Computed values

Q: What does r2SCAN+rVV10 give for a single Mg adatom on Cu(110)?
A: The nearest Cu neighbor distance at the minimum-energy binding site is 2.57 angstrom, the zad − z_top(clean) at the lowest-energy site is 1.41 angstrom, the Bader charge at the lowest-energy site is 1.25 e and the unsigned Hirshfeld spin moment of the adatom in its ground-state adsorption site is 0.00 Bohr magnetons.

Task: estimate the ωB97X-D3(BJ) result for the oxidative addition Ru(C6H6)(g) + GeH4(g) → RuH(C6H6)(GeH3)(g).
Answer: Ge···H separation in the product after cleavage of this bond 2.44 angstrom, product Mayer bond order for the broken germanium–hydrogen bond 0.08, interatomic distance R(Ru-Ge) of the newly created bond in the product 2.42 angstrom, Ru-Ge Mayer BO (bond formed, product) 0.93, interatomic distance R(Ru-H) of the newly created bond in the product 1.60 angstrom and Ru-H Mayer BO (bond formed, product) 0.85

Q: What does ωB97M-V//r2SCAN+rVV10 give for the reaction CH3* + H* → CH4(g) (recombinative desorption) at two bonded surface atoms (In-CH3 and As-H) on otherwise clean GaAs(110) (1.35 nm² cell) (remark: r2SCAN+rVV10 missed its lab check on barriers; a higher saddle may lie on the way)?
A: The activation energy Ea is 1.85 eV and the reverse barrier from the adsorbed products is 2.39 eV.

Q: What does r2SCAN+rVV10 give for a Cl atom (bonded to Zr; one of 4 alike) of intact adsorbed ZrCl4 on amorphous Si2N2O (NH2: 1.7 nm⁻², OH: 3.4 nm⁻², NH: 3.4 nm⁻²) (0.85 nm⁻² coverage) (remark: one small patch, and a learned potential made the glass; the surface is metastable, as it has a lower form)?
A: The Cl–Zr bond length is 2.35 angstrom and the perpendicular height above the outermost heavy atom of the adsorbate-free substrate is 2.6 angstrom.

Task: estimate the RPBE//r2SCAN+rVV10 result for initially bare Ag(111), after adsorbing 10.4 N per nm² (0.86 nm² cell) (remark: a rebuilt layer, which a real surface needn't reach; r2SCAN+rVV10 missed its lab check on level shifts).
Answer: work function 5.66 eV and work function shift with respect to the unmodified surface 1.40 eV

Q: What does r2SCAN+rVV10 give for the reaction B-O + HCl → B-Cl + H-O of one molecule with one B-O bond in Si30B8O72 model of borosilicate glass with four B for every 15 Si (at the saddle point, site: 1.37 Å B–O bond selected for low product energy, B coordinated by 3 O, leaving O by 2 B, angle to the bond 130°) (remark: the glass is a bond-switching model)?
A: The ν_imag (rest of the glass frozen) is 651 1/cm, the B(attacked)–O(leaving) distance is 1.53 angstrom, the B–Cl distance (attacked atom to the molecule's Cl) is 2.31 angstrom, the distance between the attacking molecule's chlorine and the transferring hydrogen is 1.66 angstrom and the d(O_leaving–H_transferred) is 1.13 angstrom.

Task: estimate the HSE06 hybrid DFT result for a vacancy of Mo beside O on Te's site in free-standing monolayer 2H-MoTe2 (remark: such sites, shapes and spins missed their lab check).
Answer: total spin moment, charge state +1 1 Bohr magnetons, nearest-neighbor distance of the O atom (to Mo) in the +1 charge state 1.92 angstrom, Bader charge on O (q = +1) -1.02 e, nearest-neighbor distance of the O atom (to Mo) in the 0 charge state 1.91 angstrom, Bader charge on O (q = 0) -1.02 e and nearest-neighbor distance of the O atom (to Mo) in the -1 charge state 1.90 angstrom

Q: What does r2SCAN with semicore states give for a Zn atom (bonded to 4 O at 1.91 to 2.13 Å) in gallium zinc oxide (amorphous, 1 Ga per 2 Zn) (pristine structure from quench run 7) (remark: such values missed their lab check; a learned potential made the glass)?
A: The electric quadrupole interaction constant C_Q(⁶⁷Zn) is 18.0 MHz.

Task: estimate the RPBE on r2SCAN geometries result for Ti-site Al in amorphous Ti42Si8N50 (mean value over the sites sampled) (remark: not checked against measurements; a learned potential made the glass; only 2 sites gave a value; sites were chosen for an easy hop of the host's atom).
Answer: dopant–vacancy pair binding energy, adjacent Ti vacancy, positive if attractive 0.14 eV and vacancy-assisted diffusion activation energy measured from the Ti self-diffusion value (difference of migration barriers, less the binding to the vacancy) -0.62 eV

Task: estimate the HSE06 hybrid DFT result for O_i near the Al2SiO5/GaN(0001) interface (0.0 Å into the amorphous Al2SiO5 from interface 2, the N face, (000-1), of GaN against Al2SiO5, bonded to 1 Al + 3 Ga at charge +2, bonded to 1 Ga + 2 Si at charge -2) (remark: one site in one model; a metastable level; this method missed its lab check).
Answer: ε(-1/-2) − E_VBM, a-Al2SiO5 3.23 eV and E_CBM(a-Al2SiO5) − ε(-1/-2) 2.49 eV

Task: estimate the r2SCAN meta-GGA result for B on Al's site next to Si on Al's site in wurtzite AlN (space group P63mc) (charge +1, C1 symmetry, local vibrational mode: the 2nd highest of 4) (remark: may lie within the host's longitudinal optical band).
Answer: mode kinetic energy fraction on the defect B 0.51, squared amplitude of the normalised mass-weighted eigenvector on one N atom at a distance of 1.55 Å from the defect B 0.10, proportion of the vibrational mode's kinetic energy carried by an N neighbour 1.56 Å away from the B of the defect (greater share of 2 such neighbours) 0.08, fractional contribution to the mode's kinetic energy from the smaller contributor of 2 nitrogen atoms 1.56 Å from the defect's boron 0.04 and vibration angle of the defect's B atom with respect to the c-axis 27 °

Task: estimate the optB86b-vdW on r2SCAN geometries result for solute Ca atoms in wolfram (space group Im-3m) (remark: the same calculation in r2SCAN missed its lab check on differences between solutes).
Answer: equilibrium Ea for diffusion via vacancies, from the ground-state site 4.70 eV